Calculated properties

formula  space group  functional  remark  E$_{f}$ [eV atom⁻¹]
CoAg  #187  r2SCAN  doubtful: it includes the strain energy of another functional's geometry  0.42
LaRu$_{4}$P$_{12}$  #204  PBE  -  -0.71
V$_{10}$Ge$_{3}$Si$_{3}$  #42  PBE  -  -0.46
Au$_{10}$SnBi  #5  PBE  -  0.00
B$_{2}$NSb  #12  r2SCAN+rVV10  -  0.07
Y2ScInN4  R3m  WC  doubtful: it includes the strain energy of another functional's geometry  -1.61
In3PSb2  Cmmm  MACE-MPA-0 (machine-learned potential)  doubtful: the cell's symmetry or starting geometry may have kept it from a lower structure  0.06
Sc$_{2}$InAl$_{3}$Mg$_{3}$O$_{12}$  #8  PBEsol  -  -2.96
TaVMoSi$_{6}$  #3  PET-MAD-S 1.6 (machine-learned potential)  -  -0.43
MoCrBi4  C2, no. 5  PBEsol  -  0.41
In$_{6}$N$_{5}$P  #156  PBE+D4  doubtful: it includes the strain energy of another functional's geometry  0.02
HfGeSn2O8  Pmm2  PBE  doubtful: it includes the strain energy of another functional's geometry  -1.79